MoNCl (space group P2$_{1}$/m, no. 11) was studied in r²SCAN, where its volume equals 17 Å³/atom.
WSi$_{4}$As$_{2}$P$_{4}$ (space group P$\bar{6}$m2, no. 187) was studied in HSE, where its calculated band gap equals 0.8 eV.